r2SCAN meta-GGA gives Sb substituting for Ge or Si at the SiO2/Si0.75Ge0.25(001) interface (sheet concentration of 1.66×10¹⁴ atoms/cm²) (remark: energies inside the oxide are probably several eV too high; an idealized interface; this method failed its lab check) a ΔE (substituting for Ge in bulk Si0.75Ge0.25, relative to the main interface site) of -0.13 eV, a ΔE (substituting for Si in bulk Si0.75Ge0.25, relative to the main interface site) of -0.08 eV, an energy at the Si site in the sixth atomic layer of Si0.75Ge0.25 relative to the main interface site of 0.00 eV, an energy relative to the main interface site (Si site, third atomic layer of Si0.75Ge0.25) of 0.13 eV, an energy relative to the main interface site (Ge site, third atomic layer of Si0.75Ge0.25) of 0.00 eV and an energy on the Si site in the first atomic layer of Si0.75Ge0.25 relative to the main interface site of 2.00 eV.